Computed values

Q: What does r2SCAN+rVV10 give for GeGa2Te4 [R-3m, #166]?
A: The V/N is 27 Å³ per atom.

Q: What does BLYP give for AgPtY2 [Amm2, #38]?
A: The computed bandgap energy is 0.0 eV.

Q: What does DFT-HSE06 give for ordered Hg0.25Zn0.5Cd0.25S0.25Se0.75 [Cm, #8] (-0.75% biaxial strain in the (001) plane)?
A: The unit-cell parameter a is 13.66 Å, the unit-cell edge length b is 4.085 Å, the lattice parameter c is 7.251 Å, the mass per unit volume is 5.929 g cm⁻³, the average nearest-neighbor distance is 2.467 Å and the shortest Zn–neighbor distance in the first coordination shell is 2.399 Å.

Task: estimate the DFT-PBEsol result for ordered CaTe0.25Se0.75 [R-3m, #166].
Answer: compression modulus 49 GPa